DFT results

compound, symmetry, case, method, result
hexagonal Mg2Ni, -, "[11-20], [1-100] shear strain component = +2.25%", r2SCAN, density of states within about 0.4 eV of the Fermi energy 0.475 states/eV per atom; ΔE vs. the undeformed cell 1.063 meV atom⁻¹; shear stress τ 0.923 GPa
LuNi2TaO6, No. 146, -, PBEsol, computed lowest direct bandgap 1.105 eV